Computed values

A neutral F interstitial defect (F_{i}) in Ge [I4_1/amd] (referenced to the elemental phases, 32 atoms per supercell, biaxial ε∥ = +1% in (001)) was studied in GGA-PBE (remark: doubtful: it includes the strain energy of another functional's geometry), where its formation energy E_f equals -1.66 eV.